First-principles data

With DFT (PBEsol), we obtain for S₂MoO₉ (No. 65) a ρ of 3.709 g/cm^3, a mean NN distance of 1.680 Å, a unit cell dimension a of 6.443 Å, a b-axis length of 11.78 Å, a lattice constant c of 3.587 Å and a mean distance d_avg of the 6 nearest atoms from the S site of 1.697 Å. With DFT (PBE), we obtain for bcc magnesium a ρ of 1.765 g/cm^3, a mean NN distance of 3.097 Å, a unit cell dimension a of 3.576 Å and a mean distance d_avg of the 8 nearest atoms from the Mg site of 3.097 Å. In experiments on Mg (phase not stated), the density is 1.74 g/cm³ (hexagonal). With DFT (PBE), we obtain for BaHCl (P4/nmm) a ρ of 4.048 g/cm^3, a mean NN distance of 2.871 Å, a unit cell dimension a of 4.425 Å, a lattice constant c of 7.283 Å and a mean distance d_avg of the 4 nearest atoms from the Ba site of 2.675 Å. In experiments on it, the density is 4.15 g/cm³ (PbFCl type) and a = 4.399, c = 7.188 Å (PbFCl type). With DFT (r2SCAN), we obtain for Hf₃SiNb₂N₆ (No. 164) a ρ of 10.73 g/cm^3, a mean NN distance of 2.141 Å, a unit cell dimension a of 3.096 Å, a lattice constant c of 15.54 Å and a mean distance d_avg of the 6 nearest atoms from the Si site of 2.049 Å. With DFT (PBEsol), we obtain for GeSn₂SiO₈ (No. 35) a ρ of 6.240 g/cm^3, a mean NN distance of 1.874 Å, a unit cell dimension a of 6.408 Å, a b-axis length of 6.423 Å, a lattice constant c of 6.027 Å and a mean distance d_avg of the 6 nearest atoms from the Ge site of 1.918 Å. Calculations on Hf₂Ti₃N₅ (No. 166) with DFT (PBEsol) yield a ρ of 9.322 g/cm^3, a mean NN distance of 2.152 Å, a unit cell dimension a of 3.072 Å, a lattice constant c of 37.32 Å and a mean distance d_avg of the 6 nearest atoms from the Ti site of 2.143 Å. With DFT (PBE), we obtain for C₅Si₇ (No. 156) a ρ of 3.015 g/cm^3, a mean NN distance of 1.894 Å, a unit cell dimension a of 2.902 Å, a lattice constant c of 19.38 Å and a mean distance d_avg of the 4 nearest atoms from the C site of 1.795 Å. With DFT (PBE), we obtain for Li₃Ge₂ (No. 127) a ρ of 3.284 g/cm^3, a mean NN distance of 2.640 Å, a unit cell dimension a of 7.434 Å, a lattice constant c of 3.039 Å and a mean radius of the first coordination shell around the lithium site of 2.997 Å. With DFT (PBEsol), we obtain for wurtzite cadmium selenide a ρ of 5.624 g/cm^3, a mean NN distance of 2.636 Å, a unit cell dimension a of 4.308 Å, a lattice constant c of 7.032 Å and a mean distance d_avg of the 4 nearest atoms from the Cd site of 2.638 Å. Experiment gives CdSe (P63mc) a density of 5.74 g/cm³ (300 K) and a = 6.05 Å. With DFT (PBE), we obtain for AgSbV2O6 (R3) a ρ of 5.367 g/cm^3, a mean NN distance of 1.961 Å, a unit cell dimension a of 5.138 Å and a lattice constant c of 17.36 Å. With DFT (LDA), we obtain for BaSr₂Sn₃O₆ (No. 5) a ρ of 6.338 g/cm^3, a mean NN distance of 2.163 Å, a unit cell dimension a of 9.746 Å, a b-axis length of 5.717 Å, a lattice constant c of 7.193 Å and an angle between the a and c axes of the conventional cell of 91.53 deg. With DFT (PBEsol), we obtain for Ta₂HfSnS₄ (No. 187) a ρ of 8.381 g/cm^3, a mean NN distance of 2.501 Å, a unit cell dimension a of 3.256 Å, a lattice constant c of 33.98 Å and a mean distance d_avg of the 2 nearest atoms from the Hf site of 2.529 Å.